crystal & space group & functional & result \\
\hline
La2ZnGa3Al4 & P-4m2 & DFT-r2SCAN & nearest neighbours (Ga–Al) 2.52 Å; nearest neighbours (Zn–Al) 2.57 Å; nearest neighbours (La–Al) 3.33 Å \\
Al2Ir & Cmcm & DFT-r2SCAN & nearest neighbours (Ir–Al) 2.44 Å \\
GaPd4Y5 & P4/mmm & DFT-r2SCAN & nearest neighbours (Y–Pd) 3.02 Å; nearest neighbours (Y–Ga) 3.09 Å \\
GaVRu2 & P4/mmm & DFT-r2SCAN & nearest neighbours (Ru–V) 2.57 Å; nearest neighbours (Ru–Ga) 2.61 Å \\
Mg2Ca10Sr & Fmmm & DFT-r2SCAN & nearest neighbours (Ca–Ca) 3.50 Å; nearest neighbours (Ca–Mg) 3.50 Å; nearest neighbours (Sr–Ca) 4.36 Å \\
YbNaFr2Cl6 & Fm-3m & r2SCAN+rVV10 & nearest neighbours (Yb–Cl) 2.59 Å; nearest neighbours (Na–Cl) 2.73 Å; nearest neighbours (Fr–Cl) 3.76 Å \\
CdRh2S4 & Fd-3m & DFT-r2SCAN & nearest neighbours (Rh–S) 2.38 Å; nearest neighbours (Cd–S) 2.52 Å \\
Cm4Se7S & P1 & DFT-r2SCAN & nearest neighbours (Se–Se) 2.49 Å; nearest neighbours (Cm–S) 2.88 Å; nearest neighbours (Cm–Se) 2.94 Å \\
BiCd2O2(AsO4) & Cmc21 & DFT-r2SCAN & nearest neighbours (As–O) 1.69 Å; nearest neighbours (Bi–O) 2.20 Å; nearest neighbours (Cd–O) 2.23 Å \\
Ga2Fe2LaB & P4/mmm & DFT-r2SCAN & nearest neighbours (Fe–B) 2.04 Å; nearest neighbours (Fe–Ga) 2.52 Å; nearest neighbours (La–B) 2.85 Å \\
Pa2CeRb3O9 & P-3m1 & DFT-r2SCAN & nearest neighbours (Pa–O) 2.14 Å; nearest neighbours (Ce–O) 2.25 Å; nearest neighbours (Rb–O) 3.09 Å \\
LaYRh2 & Amm2 & DFT-r2SCAN & nearest neighbours (Rh–Rh) 2.82 Å; nearest neighbours (Y–Rh) 2.91 Å; nearest neighbours (La–Rh) 2.92 Å \\
CuFr5O2Se & P4/mmm & r2SCAN+rVV10 & nearest neighbours (Cu–O) 1.78 Å; nearest neighbours (Fr–O) 2.97 Å; nearest neighbours (Fr–Se) 3.91 Å \\
FeSr3N3 & P6_3/m & DFT-r2SCAN & nearest neighbours (Fe–N) 1.74 Å; nearest neighbours (Sr–N) 2.63 Å \\
Rh3Cr & Pmmn & DFT-r2SCAN & nearest neighbours (Cr–Rh) 2.65 Å; nearest neighbours (Rh–Rh) 2.65 Å \\
AlThLiSi2 & I-4m2 & DFT-r2SCAN & nearest neighbours (Si–Si) 2.44 Å; nearest neighbours (Al–Si) 2.56 Å; nearest neighbours (Li–Si) 2.56 Å; nearest neighbours (Th–Si) 3.13 Å \\
NO2RuF6 & Cmmm & r2SCAN+rVV10 & nearest neighbours (N–O) 1.11 Å; nearest neighbours (Ru–F) 1.86 Å \\
SnMnCa2Cl8 & P2/m & r2SCAN+U+rVV10 & nearest neighbours (Mn–Cl) 2.54 Å; nearest neighbours (Ca–Cl) 2.73 Å; nearest neighbours (Sn–Cl) 2.79 Å \\
Zn2Pt2Ni5 & P-1 & DFT-r2SCAN & nearest neighbours (Ni–Zn) 2.50 Å; nearest neighbours (Ni–Pt) 2.52 Å; nearest neighbours (Ni–Ni) 2.53 Å \\
AgAl2OCl5 & Pbca & DFT-r2SCAN & nearest neighbours (Al–O) 1.77 Å; nearest neighbours (Al–Cl) 2.12 Å; nearest neighbours (Ag–Cl) 2.63 Å \\
PtPdNi3 & C2/m & DFT-r2SCAN & nearest neighbours (Ni–Ni) 2.44 Å; nearest neighbours (Ni–Pt) 2.54 Å; nearest neighbours (Ni–Pd) 2.59 Å \\
ZrCrAl & Amm2 & DFT-r2SCAN & nearest neighbours (Cr–Cr) 2.53 Å; nearest neighbours (Cr–Al) 2.57 Å; nearest neighbours (Zr–Cr) 3.01 Å \\
Cr2TiTe4 & Cm & DFT-r2SCAN & nearest neighbours (Ti–Te) 2.72 Å; nearest neighbours (Cr–Te) 2.76 Å \\
Sc12Ni6Sb & Im-3 & DFT-r2SCAN & nearest neighbours (Ni–Ni) 2.38 Å; nearest neighbours (Sc–Ni) 2.41 Å; nearest neighbours (Sc–Sb) 3.21 Å \\
Ca6In5Ga & Cmmm & DFT-r2SCAN & nearest neighbours (Ca–Ga) 3.23 Å; nearest neighbours (Ca–In) 3.26 Å \\
VMnGa & P63/mmc & DFT-r2SCAN & nearest neighbours (Mn–Ga) 2.48 Å; nearest neighbours (V–V) 2.67 Å \\
PdHCl5 & Cm & r2SCAN+rVV10 & nearest neighbours (H–Cl) 1.30 Å; nearest neighbours (Pd–Cl) 2.31 Å \\
LiMgSbO4 & Imma & DFT-r2SCAN & nearest neighbours (Sb–O) 1.94 Å; nearest neighbours (Li–O) 1.99 Å; nearest neighbours (Mg–O) 2.07 Å \\
Pd9MnTe2 & P4/mmm & DFT-r2SCAN & nearest neighbours (Mn–Pd) 2.77 Å; nearest neighbours (Pd–Pd) 2.77 Å; nearest neighbours (Pd–Te) 2.80 Å \\
RbKYb2P2 & P4mm & r2SCAN+rVV10 & nearest neighbours (Yb–P) 2.82 Å; nearest neighbours (K–P) 3.34 Å; nearest neighbours (Rb–P) 3.37 Å \\
In2Ag2Cu & C2/c & DFT-r2SCAN & nearest neighbours (Cu–Cu) 2.66 Å; nearest neighbours (Cu–Ag) 2.68 Å; nearest neighbours (Cu–In) 2.76 Å \\
CsH3As4O12 & P1 & DFT-r2SCAN & nearest neighbours (H–O) 0.98 Å; nearest neighbours (As–O) 1.64 Å; nearest neighbours (Cs–O) 3.07 Å \\